Q: What does r2SCAN give for cattierite (CoS2)?
A: The net magnetization is 0.3 μ_B/atom.
Experiment gives it a saturation moment per atom of 0.28 μB (bulk, printed per Co atom).

Task: estimate the r2SCAN shifted to the HSE06 gap result for CaSn(SO4)3 (R3c).
Answer: direct-transition absorption onset at α = 1 × 10⁴ cm⁻¹ 5.39 eV, calculated blueshift of the absorption onset from the bandgap 0.70 eV, direct-transition absorption onset at α = 10 × 10⁴ cm⁻¹ 7.56 eV, absorption coefficient at 589 nm from direct transitions 0.00 per μm and photovoltaic efficiency limit of a 0.5 μm film from direct optical transitions 0.0 %

Task: estimate the r2SCAN result for Nb2V3Ga (R-3m).
Answer: interband ε2 at 0.5 eV 140, interband ε2 at 0.75 eV 64, interband ε2 at 1 eV 39, interband ε2 at 1.25 eV 32, interband ε2 at 1.5 eV 32 and interband ε2 at 2 eV 30

Task: estimate the r2SCAN+rVV10 result for Li3VO4·8H2O (Pc).
Answer: Bader volume averaged over Li sites 3.1 Å3, Bader volume averaged over V sites 7.7 Å3, Bader volume averaged over O sites 19.1 Å3 and Bader volume averaged over H sites 1.7 Å3

Task: estimate the r2SCAN result for Ag4SnSb (P4mm).
Answer: silver 4d occupation number per atom 9.8, occupied Ag 4d band centre relative to EF -5.01 eV, tin 5s occupation number per atom 1.7, occupied Sn 5s band centre relative to EF -7.13 eV, tin 5p occupation number per atom 2.9 and occupied Sn 5p band centre relative to EF -2.86 eV

Q: What does r2SCAN give for Sc2MgRh (Fm-3m)?
A: The formation energy is -0.5 eV/atom.

Q: What does r2SCAN give for Sc5Mn2C7 (Cmmm)?
A: The Sc 3d PDOS at EF (states/eV/Sc atom) is 0.24, the Mn 3d PDOS at EF (states/eV/Mn atom) is 0.47 and the C 2p PDOS at EF (states/eV/C atom) is 0.088.

Task: estimate the r2SCAN result for FeRh4Ir4 (I4/mmm).
Answer: lightness (L*) 90, a* value 0.00, CIE b* 2 and chroma in the CIE L*a*b* colour space 2

Q: What does r2SCAN give for MgCd (Pmma)?
A: The Cd 4d PDOS at EF (states/eV/Cd atom) is 0.005.

Q: What does r2SCAN give for Pd12Pt5Au (C2/m)?
A: The N(EF) with SOC is 1.63 per eV per atom.

Task: estimate the r2SCAN shifted to the HSE06 gap result for Sr2V2O7 (P-1).
Answer: direct-transition absorption onset at α = 1 × 10⁴ cm⁻¹ 4.66 eV, calculated blueshift of the absorption onset from the bandgap 0.14 eV, direct-transition absorption onset at α = 10 × 10⁴ cm⁻¹ 4.93 eV, absorption coefficient at 589 nm from direct transitions 0.00 per μm and photovoltaic efficiency limit of a 0.5 μm film from direct optical transitions 0.0 %

Task: estimate the GW (G0W0@r2SCAN) result for Sr3Ca3As4P2 (P-62m).
Answer: calculated band gap Eg 1.1 eV